{"compound": "cubic Y2O3", "system": "ruthenium interstitial (Ru(i))", "method": "r2SCAN with HSE06 band edges", "remark": "a lower state may be missing", "zero phonon line (hole capture at charge +1) [eV]": 3.60, "relaxation energy (hole capture at charge +1) [eV]": 1.42, "mean phonon energy (hole capture at charge +1) [meV]": 51, "lower bound on the Huang Rhys factor (hole capture at charge +1)": 27.9, "classical barrier to nonradiative capture (hole capture at charge +1) [eV]": 0.83, "emission width at 300 K (hole capture at charge +1) [eV]": 0.73}
{"compound": "bixbyite Dy2O3", "system": "substitutional silicon impurity at the oxygen site (SiO)", "method": "r2SCAN with HSE06 band edges", "remark": "an unsure finite-size correction", "zero phonon line (hole capture at charge +3) [eV]": 3.27, "relaxation energy (hole capture at charge +3) [eV]": 0.95, "mean phonon energy (hole capture at charge +3) [meV]": 50, "lower bound on the Huang Rhys factor (hole capture at charge +3)": 19.1, "classical barrier to nonradiative capture (hole capture at charge +3) [eV]": 1.41, "emission width at 300 K (hole capture at charge +3) [eV]": 0.59}
{"compound": "monoclinic ZrO2", "system": "substitutional silver impurity at the zirconium site (AgZr)", "method": "r2SCAN with HSE06 band edges", "zero phonon line (electron capture at charge -1) [eV]": 2.94, "relaxation energy (electron capture at charge -1) [eV]": 1.03, "mean phonon energy (electron capture at charge -1) [meV]": 70, "lower bound on the Huang Rhys factor (electron capture at charge -1)": 14.8, "classical barrier to nonradiative capture (electron capture at charge -1) [eV]": 0.88, "emission width at 300 K (electron capture at charge -1) [eV]": 0.68}
{"compound": "GeAsSe", "space_group": "Pnna", "system": "substitutional nitrogen impurity at the selenium site (NSe)", "method": "DD-RSH-CAM", "remark": "this method missed its lab check on levels", "zero phonon line (electron capture at charge 0) [eV]": 1.48, "relaxation energy (electron capture at charge 0) [eV]": 0.42, "mean phonon energy (electron capture at charge 0) [meV]": 36, "lower bound on the Huang Rhys factor (electron capture at charge 0)": 11.4, "classical barrier to nonradiative capture (electron capture at charge 0) [eV]": 0.67, "emission peak if radiative (electron capture at charge 0) [eV]": 1.06}
{"compound": "cristobalite-like GeSe2", "space_group": "I-42d", "system": "F on Se's site", "method": "HSE06", "remark": "a charge may not be stable; this method missed its lab check on levels", "zero phonon line (electron capture at charge 0) [eV]": 1.23, "relaxation energy (electron capture at charge 0) [eV]": 0.64, "mean phonon energy (electron capture at charge 0) [meV]": 25, "lower bound on the Huang Rhys factor (electron capture at charge 0)": 25.3, "classical barrier to nonradiative capture (electron capture at charge 0) [eV]": 0.14, "emission peak if radiative (electron capture at charge 0) [eV]": 0.60}
{"compound": "zinc-blende BAs", "system": "substitutional tantalum impurity at the boron site (TaB)", "method": "DD-RSH-CAM", "zero phonon line (electron capture at charge +1) [eV]": 1.06}
{"compound": "wurtzite ZnO", "space_group": "P6_3mc", "system": "substitutional iridium impurity at the zinc site (IrZn)", "method": "DD-RSH-CAM", "zero phonon line (electron capture at charge +3) [eV]": 2.40, "relaxation energy (electron capture at charge +3) [eV]": 1.27, "mean phonon energy (electron capture at charge +3) [meV]": 83, "lower bound on the Huang Rhys factor (electron capture at charge +3)": 15.3, "classical barrier to nonradiative capture (electron capture at charge +3) [eV]": 0.25, "emission peak if radiative (electron capture at charge +3) [eV]": 1.13}
{"compound": "4H-SiC", "system": "arsenic interstitial (As(i))", "method": "DD-RSH-CAM", "remark": "a lower state may be missing; the guest may have taken a host atom's site; this method missed its lab check on levels", "zero phonon line (electron capture at charge +2) [eV]": 1.81, "relaxation energy (electron capture at charge +2) [eV]": 0.54, "mean phonon energy (electron capture at charge +2) [meV]": 73, "lower bound on the Huang Rhys factor (electron capture at charge +2)": 7.4, "classical barrier to nonradiative capture (electron capture at charge +2) [eV]": 0.73, "emission peak if radiative (electron capture at charge +2) [eV]": 1.26}